Simulation summary

HSE06 hybrid DFT predicts that a pair made of F incorporated on the O sublattice and the Ge vacancy in rutile GeO$_{2}$ [P4$_{2}$/mnm, tetragonal] (charge -2, spin 1/2, about Cs symmetry, nucleus: Ge with 6 O at 1.77 to 1.95 Å, 3.36 Å from the atom with the most spin, mean of 2 alike) (remark: the isotropic part lacks core polarization) has an isotropic ⁷³Ge hyperfine constant of 0.97 MHz and a uniaxial part (A∥ − A$_{iso}$)/2 of the Ge-73 hyperfine tensor of -0.08 MHz.
PBEsol on HSE06 geometries gives a pair made of B incorporated on the Ge sublattice and the Si vacancy in zinc-blende SiGe [F$\bar{4}$3m, cubic] (an ordered alloy, charge -1, spin 1, about C3v symmetry, nucleus: Ge with 3 Si at 2.42 Å, with the most spin, mean of 3 alike) (remark: the ground state is unsure; the isotropic part lacks core polarization) an isotropic ⁷³Ge hyperfine constant of -87.2 MHz and a uniaxial part (A∥ − A$_{iso}$)/2 of the Ge-73 hyperfine tensor of -4.93 MHz.
PBEsol on HSE06 geometries gives a N substitutional in diamond-cubic Ge (at the measured lattice, charge 0, spin 1/2, about C3v symmetry, nucleus: Ge with 4 Ge at 2.45 to 2.47 Å, 6.35 Å from the atom with the most spin, mean of 6 alike) (remark: probably depends on the cell's size; sensitive to the k-mesh; the isotropic part lacks core polarization) an isotropic ⁷³Ge hyperfine constant of -12.5 MHz and a uniaxial part (A∥ − A$_{iso}$)/2 of the Ge-73 hyperfine tensor of -0.32 MHz.